Simulation summary

Formula; Space group; Method; Remark; net magnetization [μ_B/atom]
orthorhombic niobium iron nickel arsenide NbFeNiAs; Cmcm; r2SCAN+rVV10; the magnetic order is undecided; 0.8
orthorhombic CBi₂; Fmmm; r2SCAN+rVV10; -; 0.0
SrY2NiO5; Pbcm; r2SCAN+U; -; 0.0
orthorhombic titanium germanide Ti₅Ge; Cmcm; DFT-r2SCAN; -; 0.0
WTe2; Pmn21; r2SCAN+rVV10; -; 0.0
Cu2ZnSnO4; Pbcn; r2SCAN+rVV10; -; 0.0
Be2As2O7; P-1; DFT-PBEsol; -; 0.0
hexagonal barium hafnium selenide Ba₃HfSe₅; P6̄2m; DFT-r2SCAN; -; 0.0